Computed values

orthorhombic Cu2Cd2Zn2GeS7 (Imm2)
functional: DFT-r2SCAN
theoretical energy band gap: 0.17 eV